Calculated properties

We ran HISS on O6Ru2Sr (P-31m) and found that its calculated energy of the lowest unoccupied state relative to the highest occupied state is 0.000 eV.

We ran BLYP on NpB6 (P4/mmm) and found that its calculated energy of the lowest unoccupied state relative to the highest occupied state is 0.000 eV.

When the point defect Mo_Ge in GeO8Zr3 (I-42m) (1/4 substitution) is calculated with HISS, the calculated energy of the lowest unoccupied state relative to the highest occupied state is 4.282 eV and the cell spin magnetic moment is 2 Bohr magnetons.

When the point defect P_Se in CuKSe (P6_3/mmc) (1/8 substitution) is calculated with HSE, the calculated energy of the lowest unoccupied state relative to the highest occupied state is 0.000 eV.

We ran SOGGA on In substituting for Cu in stannite Cu2HgGeS4 (I-42m) (1 in 10) and found that its calculated energy of the lowest unoccupied state relative to the highest occupied state is 0.000 eV.

We ran r²SCAN on the point defect I_Te (next to 1 Pd, 2 Pt and 1 Se) in PdPtSe2Te2 (Pc) (1/8 substitution) and found that its calculated energy of the lowest unoccupied state relative to the highest occupied state is 0.000 eV.

We ran DFT-LDA on Na substituting for Li (site 2 of 2) in Li2CoSnS4 (Pc) (1 in 8) and found that its calculated energy of the lowest unoccupied state relative to the highest occupied state is 0.094 eV.

We ran HSE on Ga4IIn4Te7 (Imma) (dopants on mutually distant sites) and found that its calculated energy of the lowest unoccupied state relative to the highest occupied state is 0.000 eV.

We ran SCAN on Si10C9Br (Cm) (close pair) (remark: doubtful: the cells may differ in a second way, such as a distortion that only some of them made, so their differences needn't come from the stated change) and found that its calculated energy of the lowest unoccupied state relative to the highest occupied state is 0.000 eV.

We ran rVV10 on the point defect In_Sn (site 2 of 4) in GeS4Se6Sn4 (P3m1) (1/12 substitution) (remark: doubtful: it relaxed to a cell whose proportions differ from the given one's by over 8%) and found that its calculated energy of the lowest unoccupied state relative to the highest occupied state is 0.000 eV.

We ran PBEsol+D3 on the point defect Br_Te (next to 4 Hg) in CdHg4Te5 (I-4) (Br doping level: 20%) and found that its calculated energy of the lowest unoccupied state relative to the highest occupied state is 0.000 eV.

When the point defect Au_Sn in α-PbO2-type tin(IV) oxide (Pbcn) (1/8 substitution) is calculated with GGA-PBEsol, the calculated energy of the lowest unoccupied state relative to the highest occupied state is 0.000 eV.

We ran HISS on Te substituting for S in tavorite LiFeSO4F (P-1) (1 in 4) and found that its calculated energy of the lowest unoccupied state relative to the highest occupied state is 2.236 eV, its cell spin magnetic moment is 2 Bohr magnetons and its maximum local spin moment is 4.128 Bohr magnetons.

We ran GGA-PBEsol on the point defect I_Se (next to 6 Ge) in Ge5Se2Sn2Te5 (Cm) (1/6 substitution) and found that its calculated energy of the lowest unoccupied state relative to the highest occupied state is 0.000 eV and its calculated largest E_g near the Fermi energy is 0.378 eV.

When a neutral Se-on-W antisite (next to 6 S) in WMoSSe3 (P-6m2) (36-atom cell) is calculated with HSE06+D3(BJ), the calculated energy of the lowest unoccupied state relative to the highest occupied state is 0.000 eV.

When the point defect Ti_Ta in N4Nb2TaV (Pmm2) (1/4 substitution) is calculated with vdW-DF-cx, the calculated energy of the lowest unoccupied state relative to the highest occupied state is 0.000 eV.

We ran r²SCAN on the neutral point defect V_Sn in Ca3F2Sn (Cmcm) (periodic cell with 24 atoms) and found that its calculated energy of the lowest unoccupied state relative to the highest occupied state is 0.000 eV.

When the neutral point defect V_P (site 4 of 4) in AlAsGa2P2 (P1) (periodic cell with 24 atoms) is calculated with PBEsol+D3(BJ), the calculated energy of the lowest unoccupied state relative to the highest occupied state is 0.000 eV.

We ran HSE on In2NP (P3m1) and found that its calculated energy of the lowest unoccupied state relative to the highest occupied state is 0.033 eV.

When the point defect Sn_Sb (site 1 of 3) in Al2As2In3Sb3 (R3m) (Sn doping level: 16.7%) is calculated with DFT-LDA, the calculated energy of the lowest unoccupied state relative to the highest occupied state is 0.000 eV.

We ran HISS on a neutral N interstitial in In4NAs3 (P-4m2) (32-atom cell) (remark: doubtful: the moment doesn't fit the electron count, so bands are partly filled on this k-mesh) and found that its calculated energy of the lowest unoccupied state relative to the highest occupied state is 0.000 eV, its cell spin magnetic moment is 1.25 Bohr magnetons and its maximum local spin moment is 0.316 Bohr magnetons.

We ran r²SCAN on the point defect Ca_K in KTe5Tl (Cm) (1/4 substitution) and found that its calculated energy of the lowest unoccupied state relative to the highest occupied state is 0.000 eV.

When the neutral point defect V_Se in CdSeTe2Zn2 (C222) (periodic cell with 24 atoms) is calculated with r²SCAN+SOC, the calculated energy of the lowest unoccupied state relative to the highest occupied state is 0.000 eV.

When CdHgSeTe (P3m1) is calculated with HSE, the calculated energy of the lowest unoccupied state relative to the highest occupied state is 0.142 eV.

We ran r²SCAN+D3(BJ) on As4Ga3In3Sb2 (Pmm2) and found that its calculated energy of the lowest unoccupied state relative to the highest occupied state is 0.000 eV.

When a substitutional Rb impurity at the K site (6-fold site) in cubic potassium rhenium hydride K3ReH6 (Fm-3m) (1 in 12) is calculated with LAK, the calculated energy of the lowest unoccupied state relative to the highest occupied state is 0.000 eV.

We ran GGA-PBEsol on the point defect S_Ge in antifluorite dimagnesium germanide (S doping level: 12.5%) (remark: doubtful: the moment doesn't fit the electron count, so bands are partly filled on this k-mesh) and found that its calculated energy of the lowest unoccupied state relative to the highest occupied state is 0.000 eV.

We ran HSE on weberite-type Ag2AlCoF7 (remark: doubtful: two programs disagree under PBEsol) and found that its calculated energy of the lowest unoccupied state relative to the highest occupied state is 3.098 eV.

We ran GGA-PBEsol on the neutral point defect V_Al (next to 4 Sb) in Al4GaPSb4 (Cm) (periodic cell with 30 atoms) and found that its calculated energy of the lowest unoccupied state relative to the highest occupied state is 0.000 eV.

When the neutral point defect Pb_Te in CdPb2STe2 (P-3m1) (periodic cell with 24 atoms) is calculated with GGA-PBEsol, the calculated energy of the lowest unoccupied state relative to the highest occupied state is 0.000 eV.

We ran HSE on the point defect Te_P (site 2 of 2) in KMg2NaP2 (P4mm) (1/8 substitution) and found that its calculated energy of the lowest unoccupied state relative to the highest occupied state is 0.000 eV.

We ran TM on C2HfSe2Ti3 (P3m1) and found that its calculated energy of the lowest unoccupied state relative to the highest occupied state is 0.000 eV.